Task: estimate the DFT-r2SCAN result for CaGa5Si3 (space group P21/m, no. 11).
Answer: volume per atom 20 Å³ per atom